First-principles data

Task: estimate the r2SCAN+rVV10 result for the (110) surface plane of V-Cr-Co compound V4CrCo (P4/mmm) (t_film = 6.1 Å) (remark: doubtful).
Answer: surface energy 2.91 J/m²

Q: What does LDA give for In at the Pd position (In_{Pd}) in a sheet of PdGeS3 (1 in every 4 substituted) (remark: doubtful: it includes the strain energy of another functional's geometry)?
A: The substitution energy is -0.96 eV.